At the LDA (CP2K, unrelaxed, minimal basis) level, a (21$\bar{3}$0) grain boundary in Ru with interstitial O at site 1 and substitutional O at both the loose and tight sites shows a RA of 0.6984 fΩ m².
At the r²SCAN (our DFT code, on a learned potential's structure) level, the second configuration of the (10$\bar{1}$4) grain boundary in ruthenium shows a RA of 0.5065 fΩ m².